Crystal; Symmetry; Case; Functional; Remark; Result; lab value
orthorhombic GaSBr; Pmn2₁; -; optB88-vdW; -; B_0 21 GPa; -
orthorhombic Ni₂CuAl; Pmmm; -; PBEsol; -; mean atomic volume 11.2 Å3/atom; -
hexagonal BiSeBr; P6₃mc; -; LDA; -; theoretical electronic band gap 1.08 eV; BiSeBr (Pnma): optical gap 1.5 eV (light polarised E parallel to c)
MnFe2Ni; I4/mmm; -; MEAM (force field); -; B_0 157 GPa; -
rhombohedral AlTe; R3̄m; R3̄m starting geometry; r2SCAN+D3(BJ); -; mean atomic volume 31.3 Å3/atom; -
cubic Zr₃Zn; Pm3̄m; -; r2SCAN; without LO-TO splitting; highest phonon wavenumber at q = 0 (without LO–TO splitting) 185 cm-1; -
fluorite-type PtAl2; Fm-3m; -2.4% uniaxial strain along [001]; PBEsol; -; "DOS within ~0.2 eV of E_F 0.393 states/eV per atom; average Fermi velocity 9.874 10⁵ m/s; ΔE vs. the undeformed cell 3.006 meV per atom; axial stress under uniaxial loading (tensile positive) -2.438 GPa"; -
ZnZrF6; R-3; -; HSE06; -; theoretical smallest direct gap 8.857 eV; -
rhombohedral CsLi₂BiBr₆; R3̄; +1% isotropic strain within the (101̄0) plane; r2SCAN; -; static relative permittivity 9.6; -
SrInP; P3m1; -; PBEsol; -; "elastic stiffness c13 27.29 GPa; elastic stiffness c33 57.92 GPa; elastic stiffness c44 29.01 GPa; ν_H 0.245; longitudinal acoustic velocity (polycrystalline average) 4.049 km/s; transverse acoustic velocity v_T in polycrystalline form 2.352 km/s"; -
VWS2Te2; P3m1; -; rVV10; -; theoretical electronic band gap 0.00 eV; -
In2GaAl3N6; P3m1; -; LDA; -; theoretical smallest direct gap 0.793 eV; -